## TaNb (P21/m)
PET-OMAD-S (machine-learned potential) results
incompressibility: 161 GPa

## CdMgO2 (R-3m), (10-10) surface, 3.6 Å film
HSE03 results
conduction band minimum below the vacuum level: 4.1 eV

## SnSeS, sheet
PBE+D3(BJ) results
remark: doubtful
VBM depth below vacuum: 6.2 eV

## Ca3Zn6As3BiP2 (P31m)
PET-OMat-S (machine-learned potential) results
volume per atom: 22 Å³/atom